First-principles data

We ran PET-OMat-S (machine-learned potential) on iron tetraboride (Immm, no. 71) (remark: without LO-TO splitting) and found that its highest-frequency Γ mode without LO–TO splitting is 942 1/cm.
We ran DFT-r2SCAN on ZrV5O3 (P31m, no. 157) (remark: without LO-TO splitting) and found that its highest-frequency Γ mode without LO–TO splitting is 562 1/cm.